Simulation summary

We ran r²SCAN on NaGeSbO5 (space group C2/c) and found that its field gradient Vzz (Na) is 1.69 ×10²¹ V/m², its field gradient's asymmetry (Na) is 0.29, its quadrupole coupling size (Na) is 4.26 MHz, its highest NQR line (Na) is 2.16 MHz, its field gradient Vzz (Ge) is -2.40 ×10²¹ V/m² and its field gradient's asymmetry (Ge) is 0.37.
We ran r²SCAN on Sc3SnCN (space group P-3m1) and found that its states at the Fermi level per eV per atom of its element (Sc 3d) is 0.33, its states at the Fermi level per eV per atom of its element (Sn 5s) is 0.034, its states at the Fermi level per eV per atom of its element (Sn 5p) is 0.21, its states at the Fermi level per eV per atom of its element (C 2p) is 0.69 and its states at the Fermi level per eV per atom of its element (N 2p) is 0.014.
When Sr2CaPt4Ga3 (space group P-4m2) is calculated with r²SCAN, the mean Bader basin volume (Sr) is 18.5 Å³, the mean Bader basin volume (Ca) is 12.9 Å³, the mean Bader basin volume (Pt) is 27.9 Å³ and the mean Bader basin volume (Ga) is 16.7 Å³.
When MnNbPdSe4 (space group Cm) is calculated with r²SCAN, the quadrupole coupling size (Nb) is 58.2 MHz and the highest NQR line (Nb) is 9.27 MHz.
When Ba2Ag2CuMgF14 (space group C2/c) is calculated with r²SCAN, the bulk modulus is 63 GPa.
When Ce2Sc3Si4 (space group Pnma) is calculated with r²SCAN, the mean Bader charge (Ce) is 1.28 e, the mean Bader charge (Sc) is 1.47 e and the mean Bader charge (Si) is -1.74 e.
We ran r²SCAN on ErAl (space group Pbcm) and found that its bulk modulus is 71 GPa.
We ran r²SCAN on Na2InGaO4 (space group P2/m) and found that its mean Bader charge (Na) is 0.86 e, its mean Bader charge (In) is 1.88 e, its mean Bader charge (Ga) is 1.92 e and its mean Bader charge (O) is -1.38 e.